Computed values

MACE-MPA-0 (machine-learned potential) predicts that intermetallic FePtNi6 [P4/mmm, no. 123] (under uniaxial strain of +1% in the [100] direction) has an energy relative to the unstrained cell of 0.577 meV/atom and a uniaxial stress, positive in tension of 1.601 GPa.
MACE-MPA-0 (machine-learned potential) predicts that the copper manganese antimonide CuMnSb [I-4m2, no. 119] (+0.75% isotropic strain within the (110) plane) has an energy relative to the unstrained cell of 0.582 meV/atom and a mean in-plane stress, positive in tension of 0.651 GPa.
PET-MAD-S 1.6+D3(BJ) (machine-learned potential) gives the magnesium tin oxide MgSnO2 [P21/m, no. 11] (under +1.2% shear between [001] and [010]) an energy relative to the unstrained cell of 0.512 meV/atom and a shear stress of 0.810 GPa.
MACE-MPA-0 (machine-learned potential) gives perovskite potassium nickel trifluoride (-0.75% isotropic strain within the (001) plane) (remark: not the ground state) an energy relative to the unstrained cell of 0.647 meV/atom and a mean in-plane stress, positive in tension of -1.052 GPa.
AM05 gives SnGe2Se3 [P-3m1, no. 164] (+2% isotropic strain within the (0001) plane) an energy relative to the unstrained cell of 5.463 meV/atom and a mean in-plane stress, positive in tension of 1.882 GPa.
PET-OMat-S (machine-learned potential) predicts that SbNi2AlO6 [R3, no. 146] (+2% isotropic strain within the (0001) plane) has an energy relative to the unstrained cell of 9.695 meV/atom and a mean in-plane stress, positive in tension of 7.296 GPa.
MACE-MPA-0 (machine-learned potential) predicts that GeSi7 [R3m, no. 160] (-0.75% isotropic strain within the (0001) plane) has an energy relative to the unstrained cell of 1.414 meV/atom and a mean in-plane stress, positive in tension of -1.471 GPa.
PET-OMat-S (machine-learned potential) predicts that MnPtGa [P63/mmc] (+1% uniaxial strain along [1-100], other dimensions held) has an energy relative to the unstrained cell of 1.007 meV/atom and a uniaxial stress, positive in tension of 2.127 GPa.